Calculated properties

r2SCAN, from the optical spectrum predicts that rhombohedral Sc$_{2}$NH (space group R-3m) has a free-carrier plasma energy of 3.67 eV.